First-principles data

## SbP$_{3}$ (R3)
PBEsol results
mean atomic volume: 21.6 Å³/atom

## Ag$_{2}$AuVS$_{4}$ (I$\bar{4}$2m)
MACE-MPA-0 (machine-learned potential) results
mean atomic volume: 22.7 Å³/atom

## (100)-oriented YbCuSb$_{2}$ surface (P4/nmm), 12.9 Å film
r²SCAN results
remark: doubtful
density of states N(E) averaged over approximately E$_{F}$ ± 0.2 eV: 1.352 states/eV per atom

## MgCdZn2O4 (I-4m2), (100) surface, 11.1 Å film
HSEsol results
EA: 3.33 eV

## (11$\bar{2}$0)-oriented Zr$_{3}$O surface (P6$_{3}$22), 14.0 Å film
BEEF-vdW results
density of states N(E) averaged over approximately E$_{F}$ ± 0.2 eV: 0.847 states/eV per atom

## Y$_{2}$VPO$_{8}$ (I$\bar{4}$m2), $\mathrm{S_{O}}$ defect (next to 1 P), 1 in 24
HSE06 results
substitution energy: 4.28 eV

## Fe$_{2}$Ru$_{3}$CoAl$_{6}$ (Amm2)
PBEsol results
mean atomic volume: 12.4 Å³/atom

## ZrTiAs (I4/mmm)
HISS results
calculated energy band gap: 0.00 eV

## V3GaC2 (P63/mmc), neutral Ga vacancy, 48-atom cell
LDA results
density of states N(E) averaged over approximately E$_{F}$ ± 0.4 eV: 0.580 states/eV per atom

## cubic PtSrRa2O6 (No. 225), yttrium replacing radium, 1/8 substitution
r²SCAN results
density of states N(E) averaged over approximately E$_{F}$ ± 0.4 eV: 0.632 states/eV per atom

## SnGe4 (I41/a), Ga substituting for Sn, 1 in 6
PET-MAD-S 1.6 (machine-learned potential) results
substitution energy: -0.39 eV

## (110)-oriented ZrRhCuIn surface (F$\bar{4}$3m), 11.3 Å film
PBEsol results
WF: 4.09 eV

## CaOF (C2/m)
HSE06 results
calculated maximum bandgap in the neighbourhood of the Fermi energy: 5.837 eV
calculated ε(lowest unoccupied) − ε(highest occupied): 5.837 eV

## Li$_{2}$Ga$_{2}$Se$_{3}$S (C2)
PBEsol results
calculated energy band gap: 2.25 eV

## (100)-oriented SrAg$_{2}$GaGe surface (I4mm), 6.7 Å film
HSE06 results
WF: 3.80 eV

## Cs$_{2}$K$_{2}$HgSb$_{2}$ (R$\bar{3}$m)
PBEsol results
formation energy per atom: -0.44 eV atom⁻¹

## Cs$_{8}$Ag$_{3}$AuBi$_{4}$ (C2/m)
HSE06 results
calculated energy band gap: 1.34 eV

## CdSe (Fm-3m), Gd substituting for Cd, 1 in 16
PBEsol results
remark: doubtful
substitution energy: -3.81 eV

## CoRuCu16 (C2/m)
PBEsol results
density of states N(E) averaged over approximately E$_{F}$ ± 0.4 eV: 0.683 states/eV per atom
spin polarization near the Fermi level: -29.67 %
highest Gamma-point phonon wavenumber of the calculated cell: 272.0 cm-1
largest local magnetic moment (spin contribution): 1.373 Bohr magnetons
alloy formation enthalpy from the I4/mmm parent compounds CoCu$_{8}$ and RuCu$_{8}$: -1.087 meV atom⁻¹

## NbVO$_{5}$ (P4/nmm)
SevenNet-l3i5+D3(BJ) (machine-learned potential) results
lowest zone-center optical phonon frequency (negative if imaginary): -41.34 cm-1

## Ta$_{2}$Rh$_{2}$In, (001)-cut slab, about 8 Å thick (on the ordered crystal's own axes), with V for the outermost Ta
LDA results
density of states N(E) averaged over approximately E$_{F}$ ± 0.2 eV: 1.550 states/eV per atom
spin polarization near the Fermi level: 62.92 %
largest local magnetic moment (spin contribution): 2.008 Bohr magnetons

## HfSbS$_{4}$, $\mathrm{P_{S}}$ defect (next to 2 Hf and 1 Sb) in a sheet, 1 in 24
r2SCAN+SOC results
density of states N(E) averaged over approximately E$_{F}$ ± 0.4 eV: 0.236 states/eV per atom

## Hf4Nb2TiC7 (Imm2)
r²SCAN results
cell parameter a: 3.220 angstrom
lattice parameter b: 4.554 angstrom
cell parameter along the c axis: 22.53 angstrom

## SrTaIr (P4/nmm)
vdW-DF2 results
remark: doubtful: it includes the strain energy of another functional's geometry
formation energy per atom: -0.56 eV atom⁻¹